First-principles data

Compound, Case, Theory, Remark, Result
O-vacancy diffusion along the (100) twin boundary in m-ZrO2, in the 0 charge state, DD-PBE0, the same calculation in r2SCAN missed its lab check; not relaxed in its magnetic state, segregation energy relative to the same defect in bulk ZrO2 (negative = favourable) 0.03 eV
bare (111)-oriented nickel surface, "O atom (in ClMoO2; bonded to Mo, and to 2 Ni of the surface) of reacted MoO2Cl2 (split into ClMoO2 (on Ni) and Cl (on Ni)), adsorbate coverage of 1.20 per nm²", RPBE ΔSCF on r2SCAN+rVV10 geometries, not checked against measurements; other products may be lower, O 1s binding energy shift relative to O bonded to Mo in gas-phase MoO2Cl2 (work function of the adsorbate-free surface added) -3.02 eV
"Si(100)-(2×1), with one H on each dimer atom", "reaction Si-H* + In(acac)3 → Si-In(acac)2* + Hacac (ligand exchange on a hydrogen-ended surface), 1.18 nm² cell", r2SCAN+rVV10, -, "outward dipole moment change Δμ per cell after the reaction step, relative to the surface before it, excluding any gas-phase product 0.44 e Å"
Si diffusion along the Σ3 (111)[1-10] symmetric tilt grain boundary in fcc Cu, -, RPBE, the same calculation in r2SCAN missed its lab check, energy of the segregated solute minus that at its most stable site in bulk Cu -0.01 eV
amorphous indium gallium zinc oxide with an atomic ratio of In:Ga:Zn = 3:2:1, "14 O atoms (those within 4 Å of the defect) at an O vacancy (charge 0; the missing O was bonded to 1 In and 2 Ga; nearest metals In at 1.7 Å, Ga at 1.8 Å, Ga at 2.6 Å, Ga at 3.1 Å and In at 3.8 Å)", r²SCAN, not checked against measurements; a learned potential made the glass, "mean O 1s binding energy shift in the initial-state approximation, relative to the same atoms without the defect 0.02 eV"
bare monoclinic HfO2(-111), "reaction WF6 → WF5* + F* (dissociative adsorption), 1.31 nm² cell", transition-state theory on ωB97M-V//r2SCAN+rVV10, r2SCAN+rVV10 missed its lab check on barriers, log10 of the rate constant in s⁻¹ from the adsorbed state at 100 °C 9.0; log10 of the rate constant in s⁻¹ from the adsorbed state at 200 °C 9.8; log10 of the rate constant in s⁻¹ from the adsorbed state at 300 °C 10.3; log10 of the rate constant in s⁻¹ from the adsorbed state at 400 °C 10.7
amorphous In-Ga-Zn oxide (In:Ga:Zn = 1:1:2), "O atom (bonded to 1 Ga and 3 Zn; 3.00 Å from the defect) at an O vacancy holding one H (charge -1; as H on metal; the missing O was bonded to 1 In, 1 Ga and 2 Zn; nearest metals In at 2.0 Å, Zn at 2.0 Å, Zn at 2.1 Å, Ga at 2.2 Å and Zn at 3.4 Å)", r²SCAN, "not checked against measurements; a learned potential made the glass; metals trap two of the electrons, and in HSE06 such forms are almost never as stable as charge +1; without the cell's charged background, about 0.2 eV higher per unit of positive charge; with the core hole its sign may differ", "initial-state contribution to the O 1s binding energy shift from the average over O atoms in the defect-free film 0.50 eV; initial-state contribution to the O 1s binding energy shift, referenced to the same atom with no defect present 0.11 eV"
a bilayer of α-In2Se3-type In2Te3 (fourfold side down) in AbBcA CbBaC stacking, "sites lettered from the bottom, anions in capitals", rev-vdW-DF2 with spin-orbit coupling, "not checked against measurements; rough, as the gap is nearly or fully closed; a layer's own planes slip at some shifts, so it may keep its form only by symmetry", "Ev(Γ) vs. top-surface vacuum level -5.486 eV; wavefunction weight on layer 1 from the bottom at the valence band edge Ev 73 %; wavefunction weight on layer 2 from the bottom at the valence band edge Ev 27 %; energy of the conduction band bottom at 0.90 of the Γ-to-M distance, measured from the vacuum level above -5.489 eV; share of the CBM partial charge density in layer 1 from the bottom 94 %; share of the CBM partial charge density in layer 2 from the bottom 6 %"